Computed values

r²SCAN, at 300 K with vibrations gives rhombohedral TmB₂C in R3̄m a volume at 300 K with vibrations by r2SCAN of 10.99 Å³ per atom.